First-principles data

Formula	Symmetry	Theory	Electron effective mass [electron masses]
AlGaSeS	Pm	LDA	0.42